DFT results

When a (001) slab of LaFeF<sub>6</sub> (Fm-3m) (film thickness 4.3 Å) is calculated with DFT-HSE06, the ⟨d<sub>NN</sub>⟩ is 1.978 Å, the film thickness measured between the outermost atomic centers is 3.621 Å and the shortest nearest-neighbor distance is 1.811 Å.

We ran PBEsol+D3(BJ) on a two-dimensional (2D) nanosheet of Ga<sub>2</sub>TeSe (C2/m) (2 monolayers) and found that its EA is 3.9 eV.

When Y substituting for La in a sheet of LaFI2 (1 in 9) is calculated with r2SCAN+rVV10, the substitution energy is 0.7 eV.

When Zr4GaC (P4/mcc) is calculated with MACE-MPA-0 (machine-learned potential), the Hill shear modulus is 38.51 GPa, the modulus of elasticity (Hill average) is 103.7 GPa, the elastic stiffness coefficient c<sub>11</sub> is 170.9 GPa, the elastic stiffness coefficient c<sub>12</sub> is 100.6 GPa, the elastic stiffness coefficient c<sub>13</sub> is 73.53 GPa and the elastic stiffness coefficient c<sub>33</sub> is 179.1 GPa.

When the point defect Mo<sub>Zr</sub> in Hf<sub>2</sub>ZrS<sub>2</sub>Se<sub>4</sub> (P3m1) (substituted fraction x = 1/4) is calculated with MACE-MPA-0 (machine-learned potential) (remark: doubtful: it includes the strain energy of another functional's geometry), the substitution energy is 3.3 eV.

We ran vdW-DF-cx on the point defect V<sub>Ba</sub> (q = 0) in BaMg<sub>2</sub>Sb<sub>2</sub> (I4/mmm) (supercell size: 45 atoms, reference: pure elements) (remark: doubtful: it includes the strain energy of another functional's geometry) and found that its defect formation enthalpy ΔH<sub>f</sub> is 4.0 eV.

We ran DFT-PBEsol on the point defect Nb<sub>Cd</sub> in sphalerite-type cadmium(II) telluride (25% Nb doping) (remark: doubtful: the moment doesn't fit the electron count, so bands are partly filled on this k-mesh) and found that its net μ<sub>spin</sub> per cell is 2.719 μ_B and its largest local magnetic moment (spin contribution) is 1.565 μ_B.

When the point defect N<sub>i</sub> (q = 0) in Ru<sub>3</sub>CoNiAl<sub>5</sub> (P4mm) (supercell size: 40 atoms, reference: pure elements) is calculated with r2SCAN-L (remark: doubtful: it includes the strain energy of another functional's geometry), the defect formation enthalpy ΔH<sub>f</sub> is 1.0 eV.

We ran DFT-HSE06 on a neutral Te interstitial in La2PTe (R3m) (28-atom cell, from the pure elements) (remark: doubtful: it includes the strain energy of another functional's geometry) and found that its defect formation enthalpy ΔH<sub>f</sub> is 1.0 eV.

When the point defect B<sub>Al</sub> in Zr<sub>5</sub>AlSn<sub>3</sub> (P6<sub>3</sub>/mcm) (substituted fraction x = 1/4) is calculated with DFT-r2SCAN, the density of states N(E) averaged over approximately E<sub>F</sub> ± 0.4 eV is 0.622 states/eV per atom.

When monoclinic NbTe2 (C2/m) is calculated with optB88-vdW, the density of states N(E) averaged over approximately E<sub>F</sub> ± 0.4 eV is 0.473 states/eV per atom.

We ran r2SCAN+SOC on the point defect Sc<sub>U</sub> (site 1 of 4) in U<sub>4</sub>B<sub>3</sub>C<sub>5</sub> (Pmm2) (25% Sc doping) and found that its density of states N(E) averaged over approximately E<sub>F</sub> ± 0.4 eV is 0.927 states/eV per atom.

We ran r2SCAN+D3(BJ) on the point defect As<sub>C</sub> (site 5 of 8) in Zr<sub>3</sub>Si<sub>5</sub>C<sub>8</sub> (P3m1) (substituted fraction x = 1/24) and found that its theoretical widest gap in the density of states around E<sub>F</sub> is 0.812 eV and its theoretical E<sub>gap</sub> (HOMO-LUMO) is 0.000 eV.

We ran r2SCAN+D3(BJ)-ATM+SOC on the point defect Se<sub>Te</sub> (next to 3 Cd and 1 Hg) in MgCd<sub>2</sub>Hg<sub>4</sub>Te<sub>7</sub> (Cm) (substituted fraction x = 1/21) (remark: doubtful: it includes the strain energy of another functional's geometry) and found that its substitution energy is -0.3 eV.

When the point defect V<sub>Ga</sub> (q = 0) (site 2 of 3) in In<sub>2</sub>Ga<sub>3</sub>AlSb<sub>6</sub> (Pm) (24 atoms per supercell) is calculated with SCAN+rVV10, the theoretical E<sub>gap</sub> (HOMO-LUMO) is 0.000 eV.

We ran DFT-r2SCAN on Ba<sub>2</sub>Sn<sub>3</sub>PbTe<sub>6</sub> (Cm) and found that its atomic volume is 37 Å3/atom.

We ran DFT-r2SCAN on the point defect P<sub>Se</sub> (next to 3 Pb and 3 Sn) in Pb<sub>2</sub>SnS<sub>2</sub>Se (P1) (substituted fraction x = 1/6) and found that its substitution energy is 1.3 eV.

We ran DFT-HSE06 on the point defect Al<sub>i</sub> (q = 0) in In<sub>4</sub>AlN<sub>5</sub> (Cm) (supercell size: 30 atoms, reference: pure elements) (remark: doubtful: it includes the strain energy of another functional's geometry) and found that its defect formation enthalpy ΔH<sub>f</sub> is 3.4 eV.

When a (100) slab of V<sub>4</sub>Ru<sub>4</sub>Ni<sub>5</sub> (I4/m) (film thickness 13.8 Å) is calculated with DFT-HSE06, the theoretical E<sub>g</sub> is 0.0 eV.

When Tl<sub>2</sub>TiFCl<sub>4</sub> (P4/mmm) is calculated with DFT-PBEsol, the density of states N(E) averaged over approximately E<sub>F</sub> ± 0.4 eV is 0.381 states/eV per atom, the spin polarisation of the electronic states near the Fermi level is 97.87 % and the largest local magnetic moment (spin contribution) is 0.722 μ_B.

When the point defect V<sub>Si</sub> (q = 0) (site 2 of 4) in TiSi<sub>2</sub>C<sub>3</sub> (Cm) (supercell size: 48 atoms, reference: pure elements) is calculated with DFT-PBEsol, the defect formation enthalpy ΔH<sub>f</sub> is 4.7 eV.

When InAlBP<sub>3</sub> (P3m1) is calculated with DFT-PBEsol, the Hill shear modulus is 44.34 GPa, the modulus of elasticity (Hill average) is 113.8 GPa, the elastic stiffness coefficient c<sub>11</sub> is 134.9 GPa, the elastic stiffness coefficient c<sub>12</sub> is 51.14 GPa, the elastic stiffness coefficient c<sub>13</sub> is 52.41 GPa and the elastic stiffness coefficient c<sub>33</sub> is 224.0 GPa.

We ran DFT-HSE06 on Fe substituting for Pd in PtPd6Ag (Fm-3m) (1 in 24) (remark: doubtful) and found that its net μ<sub>spin</sub> per cell is 14.34 μ_B.

When the (101) surface of NbPd (P4/mmm) (9.2 Å film) is calculated with DFT-PBEsol, the surface energy per unit area is 2.2 J/m².